{"compound": "FeRhNi₂ intermetallic", "space_group": "P4/mmm, tetragonal", "method": "r²SCAN+SOC", "density of electronic states g(E) within roughly 0.2 eV on either side of the Fermi level [states/eV per atom]": 0.528, "highest spin magnetic moment among all atomic sites [μ_B]": 3.237, "maximum absolute local orbital moment [μ_B]": 0.048}
{"compound": "Al₂Ga₂N₃P", "space_group": "R3m, rhombohedral", "system": "(0001)-plane biaxial strain: +1%, cell clamped out of plane", "method": "DFT-LDA", "density of electronic states g(E) within roughly 0.2 eV on either side of the Fermi level [states/eV per atom]": 0.079}